Computed values

| Crystal | System | Theory | Remark | Result |
|---|---|---|---|---|
| clean Al(111) | ordered monolayer of the phosphonic acid C12H11O3P (R-PO(OH)2 → RPO3H* + ½ H2, R = biphenyl-4-yl), surface density 4.15 molecules per nm², 2 in each cell | optB88-vdW on rev-vdW-DF2 geometries | not checked against measurements; a thicker slab binds a little more weakly; a proton has passed between the heads, so the equation gives their average form | per-molecule reaction energy ΔE_r (from the uncoated surface and gaseous reactant, ΔE_r < 0 favorable) -3.50 eV |
| SiHCl₃(a) → SiHCl₂(a) + Cl(a) on Ti₅Si₃(0001)-Si/Ti | - | rev-vdW-DF2 | not checked against measurements; the program warned about an electronic state | ΔE_rxn (species adsorbed separately) -1.95 eV |
| fluorine-terminated bixbyite-type In₂O₃(111) with a F surface density of 3.4 nm⁻² | ligand transfer F* + SiBr4 → Br* + SiFBr3, which hands Br to a top In atom (originally bonded to 3 O and 3 F), lateral cell area of 1.78 nm² | HSE06-D3(BJ)//r2SCAN+rVV10 | not checked against measurements; the reagent may bind far more strongly at the surface's O | E_ads before reaction (negative = bound) -1.22 eV |
| amorphous In-Ga oxide (In:Ga = 2:1) | In atom (with a share of the trapped electrons; neighbours O at 2.11, 2.14, 2.29, 2.37 and 2.38 Å; nearest metal In at 2.89 Å; 1.94 Å from the defect) at an O vacancy (charge 0; the missing O was bonded to 3 In; nearest metals In at 1.6 Å, In at 1.9 Å, In at 2.3 Å, In at 3.3 Å and In at 3.5 Å) | HSE06 on r2SCAN geometries | such values missed their lab check, which had only other elements; a learned potential made the glass | ¹¹⁵In quadrupole coupling C_Q (eQV_zz/h) 300 MHz; asymmetry η_Q of the quadrupole coupling tensor 0.61 |
| bare Pd(111) | surface Pd atom (bonded to 9 Pd, and to N and Si of the adsorbate; 0.1 Å above the adsorbate-free surface's top heavy atom) beside reacted SiH(NMe2)3 (split into C6H18N3Si (on Pd) and H (on Pd)), coverage 0.95 per nm² | r2SCAN ΔSCF on r2SCAN+rVV10 geometries | its lab check passed, but had no case like this; other products may be lower | Pd 3d5/2 core-level binding energy (CLBE, Fermi-level reference, aligned to one measured peak) 335.54 eV; ΔBE(Pd 3d5/2) vs. the substrate peak 0.46 eV; initial-state contribution to the substrate-referenced palladium 3d5/2 binding-energy shift 0.40 eV; relaxation contribution to the Pd 3d5/2 chemical shift with respect to the substrate peak 0.06 eV |
| t-HfO₂:Ba (P42/nmc) with 6.25% Ba on the cation sublattice and 3.12% charge-compensating V_O on the O sublattice | epitaxially strained to the (111) plane of the polar phase at +2% biaxial strain, in its own lowest-energy orientation, single Hf₃₀Ba₂O₆₂ SQS | r2SCAN+rVV10 | not checked against measurements; the tetragonal cell is distorted, and is tetragonal only on average | shortest pseudocubic lattice parameter 5.127 Å; middle pseudocubic lattice parameter 5.133 Å; longest pseudocubic lattice parameter 5.267 Å |
| dimerized Si₀.₅Ge₀.₅(100)-(2×1) with all dimer atoms singly capped by hydrogen | etch step (*Ge)2(*GeH)SiH + H2O2(g) → (*Ge)(*GeH)SiH(OH) + *Ge(OH) (H2O2 breaking the Si-Ge back bond), Si site with initial bond lengths Si-H 1.49 Å and Si-Ge 2.38, 2.39, 2.45 Å, breaking the 2.39 Å bond, 1.22 nm² cell | r2SCAN+rVV10 | its k-points omit Γ, so the gap may be too wide; one random arrangement of the alloy | E_HOMO − E_vac of the slab before reaction -5.06 eV; position of the slab's lowest empty level prior to reaction, with the vacuum level set to zero -3.38 eV; vacuum-aligned highest occupied level of the product slab, free of gaseous products -4.99 eV; lowest unoccupied energy level of the slab relative to vacuum after the reaction step and removal of any gaseous product -3.21 eV |
| amorphous MgSiO3 | reaction Mg-O + NH3 → Mg-NH2 + H-O of one molecule with one Mg-O bond, mean over 3 typical bonds | PBE0-D3(BJ) on r2SCAN+rVV10 geometries | the same calculation in r2SCAN+rVV10 missed its lab check on reaction energies; a learned potential made the glass; the search is unsure in glasses with a metal; at some sites the attacked bond doesn't fully break | net reaction energy E_rxn (reference: molecule in vacuum and empty glass matrix, negative values favorable) 1.55 eV |